{"compound": "a 5-layer stack of MoS2 in AbA CaC AbA BcB CaC stacking", "system": "sites lettered from the bottom, anions in capitals", "method": "HSE06 on r²SCAN+rVV10 geometries", "remark": "not checked against measurements", "change in average atomic-site electrostatic potential from layer 1 to layer 2 (numbered from the bottom up) [mV]": 56.2, "change in average atomic-site electrostatic potential from layer 2 to layer 3 (numbered from the bottom up) [mV]": -50.6, "change in average atomic-site electrostatic potential from layer 3 to layer 4 (numbered from the bottom up) [mV]": -51.8, "change in average atomic-site electrostatic potential from layer 4 to layer 5 (numbered from the bottom up) [mV]": -57.0}
{"compound": "aqueous reaction in which the HO2⁻ anion oxidizes the germanium–tin bond of the GeSn model cluster GeH2(OH)-SnH3", "system": "3 extra explicit waters, c(etchant) = 1 mol/L, oxidation in one step", "method": "LC-ωPBE-D3(BJ)/SMD//B3LYP-D4", "remark": "this method missed its lab check", "Gibbs free energy barrier at 25 °C (largest rise from the reactants or any preceding minimum) [kJ mol⁻¹]": 92.7, "log10 of the pseudo-first-order Eyring rate constant per bond in s⁻¹ at 25 °C and 1 mol/L etchant": -3.4}
{"compound": "gaseous ZnHI", "system": "name: hydridoiodozinc", "method": "ωB97M-V without VV10//ωB97X-D3(BJ)", "remark": "not checked against measurements", "electronic contribution to the mean static polarizability [Å^3]": 9.15}
{"compound": "non-crystalline Ta2O5", "system": "one He atom, one amorphous cell, at its Ta7O7 ring bottleneck, nearest atom 1.73 Å from the center in the gas-free matrix, minimum penetrant–matrix distance He–O 2.09 Å", "method": "r²SCAN+rVV10", "remark": "a learned potential made the glass", "hop length [Å]": 3.8, "largest shift in position of a glass atom from before to after the hop [Å]": 0.2, "diffusion barrier of that individual hop from its less stable site, with coarser settings [eV]": 0.14, "single-hop migration barrier from the deeper site (coarser settings) [eV]": 0.73}
{"compound": "cubic In2O3", "system": "substitutional Ni impurity at the In site (Ni_In), In site with S6 symmetry, charge state +1, free-carrier scattering neglected, defect concentration 1 × 10²⁰ cm⁻³", "method": "PBEsol (partly with r²SCAN force constants) + T-matrix and Boltzmann transport", "remark": "the same calculation in r2SCAN missed its lab check on dopants that give free carriers; the defect's scattering is probably a little low; the change in the bonds probably reaches beyond the atoms calculated", "mean phonon-defect scattering rate τ⁻¹ at a frequency of 0.5 THz [ns⁻¹]": 0.028, "mean phonon-defect scattering rate τ⁻¹ at a frequency of 1 THz [ns⁻¹]": 0.38, "mean phonon-defect scattering rate τ⁻¹ at a frequency of 1.5 THz [ns⁻¹]": 1.6, "mean phonon-defect scattering rate τ⁻¹ at a frequency of 2 THz [ns⁻¹]": 4.6, "mean phonon-defect scattering rate τ⁻¹ at a frequency of 3 THz [ns⁻¹]": 34, "mean phonon-defect scattering rate τ⁻¹ at a frequency of 4 THz [ns⁻¹]": 54}
{"compound": "the gas-phase reaction MoCp2H2 + NH3 → MoCp2H(NH2) + H2", "method": "ωB97M-V//PBE0-D3(BJ)", "remark": "not checked against measurements; the barrier from the reactants' complex may be much higher", "enthalpy of activation, ΔH‡, at T = 298 K for a single step, with separated reactants as the zero of enthalpy [kJ mol⁻¹]": 278.9, "ΔG‡ (298 K, 1 bar), one step, relative to separated reactants [kJ mol⁻¹]": 318, "ΔG‡ (500 K, 1 bar), one step, relative to separated reactants [kJ mol⁻¹]": 346, "ΔG‡ (700 K, 1 bar), one step, relative to separated reactants [kJ mol⁻¹]": 373}
{"compound": "Si(110)/SiO2/HfO2 stack", "system": "mean line of the regular Hf atoms inside the amorphous HfO2 in a stack", "method": "PBEsol on HSE06 geometries", "remark": "one small model of the interface; the frozen core made Hf's shifts 21% too large in test molecules", "σ of the initial-state Hf 4f core-level shifts over atoms [eV]": 0.22}
{"compound": "amorphous multicomponent oxide with In, Ga and Zn cations in a mole ratio of 2:3:1", "system": "In atom (bonded to 5 O; 3.65 Å from the defect) at interstitial H (charge -1; as H on metal; nearest metals Zn at 1.6 Å, Ga at 1.9 Å, Zn at 2.3 Å, Ga at 2.8 Å and Ga at 3.0 Å)", "method": "DFT (r2SCAN)", "remark": "such values missed their lab check, which had only other elements; a learned potential made the glass; usually not the lowest form at this charge", "¹¹⁵In quadrupole coupling C_Q (eQV_zz/h) [MHz]": 179, "EFG tensor asymmetry": 0.38}